First-principles data

At the r²SCAN level, α-Ga2O3(0001) covered by LaGa2 shows an areal energy density of the interface of -1.10 J/m2.
According to r²SCAN, AlN(10-10) covered by HfC has an areal energy density of the interface of 2.77 J/m2.